{"compound": "ZnMg3O4", "space_group": "Pm-3m", "method": "r²SCAN", "frequency of the highest optical mode at Γ in the computed cell [cm^-1]": 532.2, "alloy formation enthalpy from the Fm-3m parent compounds MgO and ZnO [meV atom⁻¹]": -3.340}
{"compound": "(010) Ge3STe2 surface", "space_group": "Cm", "system": "8.1 Å thin film", "method": "HSE06@PBE", "IP [eV]": 4.98}
{"compound": "Heusler InCu2Sc", "system": "substitutional manganese on the copper site, substitution level 1/16", "method": "MACE-MPA-0 (machine-learned potential)", "substitution energy [eV]": 0.91}
{"compound": "K4IBr2Cl", "space_group": "I4/mmm", "method": "PBE+D3", "remark": "doubtful: it includes the strain energy of another functional's geometry", "alloy formation enthalpy from the Im-3m parent compounds K4Br3Cl and K4I3Cl [meV atom⁻¹]": 8.340}
{"compound": "cesium hexabromoplatinate", "system": "film, in (110) orientation,, around 8 Å in thickness, indices relative to the ordered structure's axes, outermost Br exchanged for Cl", "method": "HSE06@PBE", "CBM depth below vacuum [eV]": 4.41}
{"compound": "Co2GeSi", "space_group": "P21", "method": "MACE-MPA-0 (machine-learned potential)", "mean atomic volume [A^3/atom]": 11.5}
{"compound": "(100) AlB2N2P surface", "space_group": "Imm2", "system": "5.3 Å thin film", "method": "PBEsol", "CBM depth below vacuum [eV]": 4.16}
{"compound": "MoWTi2Te8", "space_group": "P3m1", "system": "substitutional iodine on the tellurium site (site 1 of 8), substitution level 1/24", "method": "rev-vdW-DF2", "D(E) averaged from about 0.4 eV below to about 0.4 eV above EF [states/eV per atom]": 0.437}
{"compound": "In2GaAsSb2", "space_group": "Imm2", "system": "Cd substituting for In, 10% Cd", "method": "r²SCAN", "cell parameter a [Å]": 4.377, "b lattice parameter [Å]": 13.32, "cell parameter along the c axis [Å]": 6.281, "mean dopant–neighbour distance over the 4 closest atoms [Å]": 2.745, "ΔV_atom/V_atom [%]": -0.705}
{"compound": "CrMo3N4", "space_group": "P-6m2", "method": "PBEsol", "remark": "without LO-TO splitting", "highest-frequency Γ mode without LO–TO splitting [cm^-1]": 635}
{"compound": "WNbTeS3", "system": "two-dimensional crystal", "method": "PBEsol", "remark": "doubtful", "D(E) averaged from about 0.4 eV below to about 0.4 eV above EF [states/eV per atom]": 0.497}
{"compound": "GaInS3", "space_group": "Cc", "method": "PBEsol", "average electron effective mass [mₑ]": 0.21}
{"compound": "(11-20) sodium lutetium sulfide surface", "space_group": "R-3m", "system": "7.7 Å thin film", "method": "PBE", "IP [eV]": 4.80}
{"compound": "(110) rutile germanium dioxide surface", "space_group": "P4_2/mnm", "system": "9.4 Å thin film", "method": "PBEsol", "IP [eV]": 7.66}
{"compound": "NiCoB2", "space_group": "Pmn2_1", "method": "PBEsol", "ΔEf [eV/atom]": -0.39}
{"compound": "PbMgS2", "space_group": "Pmmn", "method": "r²SCAN", "mean atomic volume [A^3/atom]": 22.3}